{"formula": "Hf5C3Sn2", "sg": "C2/m, no. 12", "case": "Si_C (site 2 of 2), substituted fraction x = 1/9", "xc": "PBEsol", "electronic density of states near the Fermi level (within about 0.4 eV) [states/eV per atom]": 0.283}
{"formula": "Sn4Ge3", "sg": "P1, no. 1", "xc": "HISS", "electronic density of states near the Fermi level (within about 0.4 eV) [states/eV per atom]": 0.037}
{"formula": "Ba2SrCaSe2S2", "sg": "P2/m, no. 10", "xc": "r2SCAN-L", "remark": "doubtful: it includes the strain energy of another functional's geometry", "heat of formation [eV/atom]": -2.3}
{"formula": "Ta2PdSe6", "sg": "C2/m, no. 12", "xc": "BEEF-vdW", "electronic density of states near the Fermi level (within about 0.4 eV) [states/eV per atom]": 0.182}
{"formula": "Ca2RhAl3", "sg": "R-3m, no. 166", "case": "La_Ca, substituted fraction x = 1/8", "xc": "r²SCAN", "substitution energy E_sub [eV]": -0.2}
{"formula": "Ca3PdCu", "case": "slab model of the (010) surface, roughly 8 angstroms thick, using the ordered phase's crystallographic axes, outermost calcium atoms replaced by barium", "xc": "WC", "calculated band gap [eV]": 0.0}
{"formula": "HfTa5C6", "sg": "P4/mmm, no. 123", "case": "Hf_Ta[0] (site 2 of 3), periodic cell with 48 atoms", "xc": "r²SCAN", "electronic density of states near the Fermi level (within about 0.4 eV) [states/eV per atom]": 0.278}
{"formula": "(010)-oriented B3NPAs surface", "sg": "Cm, no. 8", "case": "film thickness 5.9 Å", "xc": "r²SCAN", "calculated min. direct gap [eV]": 1.840}
{"formula": "(100)-oriented NiCu2Al surface", "sg": "I-4m2, no. 119", "case": "film thickness 5.4 Å", "xc": "HSE06", "remark": "doubtful: it includes the strain energy of another functional's geometry", "E_surf [J/m²]": 1.7}
{"formula": "ordered LaSe0.25S0.75", "sg": "Pm-3m, no. 221", "xc": "r2SCAN+D3(BJ)-ATM", "calculated band gap [eV]": 0.0}
{"formula": "TaCo2Al", "sg": "Fm-3m", "case": "Pd substituting for Ta, 1 in 8", "xc": "SOGGA11", "remark": "doubtful: it includes the strain energy of another functional's geometry", "substitution energy E_sub [eV]": 0.8}
{"formula": "MgAg6Al", "sg": "P4/mmm, no. 123", "xc": "HSE06", "electronic density of states near the Fermi level (within about 0.4 eV) [states/eV per atom]": 0.242}